Computed values

[r2SCAN meta-GGA] tetragonal ReMoO6 (space group P4/mmm, no. 123), +2% strain applied along the [100] axis: calculated band-gap energy = 0.0 eV